Calculated properties

Task: estimate the PET-OMat-S (machine-learned potential) result for Ti4PtLi (P4/mmm) (-0.8% biaxial strain in the (110) plane).
Answer: strain energy per atom 0.854 meV per atom and mean in-plane normal stress in the tension-positive convention -0.954 GPa

Task: estimate the DFT (PBEsol) result for SrZn2F6 (C2/m) (+2.4% biaxial strain in the (001) plane).
Answer: strain energy per atom 4.325 meV per atom and mean in-plane normal stress in the tension-positive convention 1.919 GPa

Q: What does PET-OMat-S (machine-learned potential) give for monoclinic Cu$_2$GeS$_3$ (-1.5% biaxial strain in the (001) plane)?
A: The strain energy per atom is 3.861 meV per atom and the mean in-plane normal stress in the tension-positive convention is -2.228 GPa.

Task: estimate the BEEF-vdW result for SnHgAg$_2$S$_2$Se$_2$ (Fmm2, #42) (+2.4% biaxial strain in the (001) plane, other dimensions held).
Answer: strain energy per atom 7.798 meV per atom and mean in-plane normal stress in the tension-positive convention 1.797 GPa

Q: What does EAM (force field) give for CuAl (P6/mmm, #191) (+2.4% uniaxial strain along [1-100])?
A: The strain energy per atom is 2.440 meV per atom and the axial stress under uniaxial loading (tensile positive) is 2.212 GPa.

Q: What does r2SCAN meta-GGA give for ordered Ga$_{0.5}$Al$_{0.5}$As$_{0.75}$Sb$_{0.25}$ (C2, #5) (-3% biaxial strain in the (001) plane, other dimensions held)?
A: The strain energy per atom is 23.97 meV per atom and the mean in-plane normal stress in the tension-positive convention is -5.609 GPa.

Task: estimate the DFT (PBEsol) result for RuPSe (P2$_1$/c, #14) (+1.5% biaxial strain in the (001) plane).
Answer: strain energy per atom 8.925 meV per atom and mean in-plane normal stress in the tension-positive convention 5.782 GPa

Task: estimate the rigid-ion Morse (force field) result for ordered Mg$_{0.5}$Zn$_{0.5}$O (R3m, #160) (+1.2% biaxial strain in the (10-10) plane).
Answer: strain energy per atom 1.708 meV per atom and mean in-plane normal stress in the tension-positive convention 1.922 GPa

Task: estimate the r2SCAN+rVV10 result for CaMg5As4 (P-3m1) (-4.5% biaxial strain in the (10-10) plane, other dimensions held).
Answer: strain energy per atom 41.82 meV per atom and mean in-plane normal stress in the tension-positive convention -7.480 GPa

Q: What does DFT (PBEsol) give for AuNa$_3$O (Pm$\bar{3}$m, #221) (+1% biaxial strain in the (001) plane)?
A: The strain energy per atom is 0.852 meV per atom and the mean in-plane normal stress in the tension-positive convention is 0.737 GPa.

Q: What does PET-OMAD-S (machine-learned potential) give for AlCu$_2$Ti (Fm$\bar{3}$m, #225) (-1% biaxial strain in the (110) plane)?
A: The strain energy per atom is 2.203 meV per atom and the mean in-plane normal stress in the tension-positive convention is -2.724 GPa.

Task: estimate the r2SCAN meta-GGA result for 2H-SiC (+0.5% uniaxial strain along [11-20]).
Answer: strain energy per atom 0.396 meV per atom and axial stress under uniaxial loading (tensile positive) 2.528 GPa

Q: What does PET-MAD-S 1.6 (machine-learned potential) give for Pd$_5$Mg (Cmmm, #65) (+2.4% biaxial strain in the (001) plane)?
A: The strain energy per atom is 4.691 meV per atom and the mean in-plane normal stress in the tension-positive convention is 1.910 GPa.

Q: What does rVV10 give for 2H-SnS$_2$ (-0.8% biaxial strain in the (10-10) plane)?
A: The strain energy per atom is 0.776 meV per atom and the mean in-plane normal stress in the tension-positive convention is -0.671 GPa.

Task: estimate the r2SCAN meta-GGA result for AlB$_2$N$_3$ (P3m1, #156) (-1% biaxial strain in the (11-20) plane).
Answer: strain energy per atom 3.642 meV per atom and mean in-plane normal stress in the tension-positive convention -7.574 GPa

Q: What does r2SCAN meta-GGA give for ordered GaP$_{0.8}$Sb$_{0.2}$ (Imm2, #44) (-0.5% biaxial strain in the (100) plane)?
A: The strain energy per atom is 0.593 meV per atom and the mean in-plane normal stress in the tension-positive convention is -0.889 GPa.

Task: estimate the AM05 result for wurtzite InN (P6$_3$mc, #186) (-2.4% uniaxial strain along [11-20], other dimensions held).
Answer: strain energy per atom 5.957 meV per atom and axial stress under uniaxial loading (tensile positive) -5.160 GPa

Q: What does DFT (PBEsol) give for ordered In$_{0.5}$Ga$_{0.5}$S (P2$_1$/m, #11) (+0.8% biaxial strain in the (010) plane)?
A: The strain energy per atom is 0.446 meV per atom and the mean in-plane normal stress in the tension-positive convention is 0.325 GPa.

Q: What does r2SCAN meta-GGA give for Al$_2$In$_3$N$_2$P$_3$ (R3m, #160) (+2.4% uniaxial strain along [1-100])?
A: The strain energy per atom is 3.921 meV per atom and the axial stress under uniaxial loading (tensile positive) is 2.869 GPa.

Task: estimate the Stillinger-Weber (force field) result for ordered Cd$_{0.25}$Hg$_{0.25}$Zn$_{0.5}$S (Cm, #8) (-1.5% uniaxial strain along [010]).
Answer: strain energy per atom 1.532 meV per atom and axial stress under uniaxial loading (tensile positive) -1.411 GPa

Task: estimate the MACE-MPA-0 (machine-learned potential) result for chalcopyrite GaAgS$_2$ (+2.4% uniaxial strain along [110], other dimensions held).
Answer: strain energy per atom 3.551 meV per atom and axial stress under uniaxial loading (tensile positive) 2.090 GPa

Task: estimate the r2SCAN+rVV10 result for PoGa$_2$S$_4$ (I4/m, #87) (+3.6% biaxial strain in the (001) plane).
Answer: strain energy per atom 8.173 meV per atom and mean in-plane normal stress in the tension-positive convention 1.393 GPa

Task: estimate the DFT-LDA result for ordered Sc$_{0.25}$In$_{0.5}$Al$_{0.25}$N (R$\bar{3}$m, #166) (+3.6% biaxial strain in the (0001) plane, other dimensions held).
Answer: strain energy per atom 43.14 meV per atom and mean in-plane normal stress in the tension-positive convention 16.52 GPa

Q: What does CHGNet 0.3.0 (machine-learned potential) give for TaNb2Cr2Mo (Cmmm) (+1.2% biaxial strain in the (010) plane)?
A: The strain energy per atom is 3.197 meV per atom and the mean in-plane normal stress in the tension-positive convention is 2.569 GPa.

Q: What does r2SCAN+SOC give for SrGeF$_6$ (Fm$\bar{3}$m, #225) (-2.4% biaxial strain in the (111) plane)?
A: The strain energy per atom is 2.317 meV per atom and the mean in-plane normal stress in the tension-positive convention is -0.830 GPa.

Q: What does EAM (force field) give for Ti2Ag (I4/mmm) (+2% uniaxial strain along [100], other dimensions held)?
A: The strain energy per atom is 3.334 meV per atom and the axial stress under uniaxial loading (tensile positive) is 2.787 GPa.

Task: estimate the DFT (PBEsol) result for BiScBa$_2$O$_6$ (R$\bar{3}$, #148) (-2% biaxial strain in the (0001) plane).
Answer: strain energy per atom 10.11 meV per atom and mean in-plane normal stress in the tension-positive convention -5.539 GPa

Q: What does DFT-LDA give for 4H-Ge (-1.6% uniaxial strain along [11-20])?
A: The strain energy per atom is 2.213 meV per atom and the axial stress under uniaxial loading (tensile positive) is -1.997 GPa.

Task: estimate the DFT-LDA result for AlB$_3$N$_4$ (P$\bar{4}$m2, #115) (+1.2% biaxial strain in the (001) plane).
Answer: strain energy per atom 4.274 meV per atom and mean in-plane normal stress in the tension-positive convention 8.273 GPa

Q: What does PET-MAD-S 1.6 (machine-learned potential) give for ScMgNO (P4/mmm, #123) (+2.4% uniaxial strain along [001])?
A: The strain energy per atom is 5.034 meV per atom and the axial stress under uniaxial loading (tensile positive) is 6.239 GPa.

Q: What does rigid-ion Morse (force field) give for MgO (Fm$\bar{3}$m, #225) (+3% shear strain between [001] and [110])?
A: The strain energy per atom is 2.814 meV per atom and the shear stress is 3.155 GPa.

Task: estimate the PET-MAD-S 1.6 (machine-learned potential) result for Lu2Si2O7 (C2/m) (+1.5% biaxial strain in the (100) plane).
Answer: strain energy per atom 3.686 meV per atom and mean in-plane normal stress in the tension-positive convention 3.104 GPa